{"compound": "simple cubic Bi", "space_group": "No. 221", "method": "DFT-PBE", "K0 [GPa]": 47, "lab value": "Bi (R-3m): bulk modulus 31.3 GPa (cast)"}
{"compound": "cristobalite-type GeO2", "space_group": "No. 92", "system": "+1% uniaxial strain along [110], other dimensions held", "method": "DFT-PBEsol", "remark": "without LO-TO splitting", "ω_max(Γ) [cm⁻¹]": 909, "lab value": "unstrained GeO2 (rutile, P42/mnm): highest zone-centre phonon 870 cm⁻¹ (single crystal, B2g, Raman)"}
{"compound": "ZrCr3N4", "space_group": "No. 65", "system": "at 6 GPa", "method": "CHGNet 0.3.0 (machine-learned potential)", "V/N [A^3/atom]": 9.2}
{"compound": "8H-ZnS", "method": "DFT-PBE", "electron band mass [mₑ]": 0.17, "lab value": "ZnS (hexagonal (C6v)): electron mass 0.28 m_e (single crystal)"}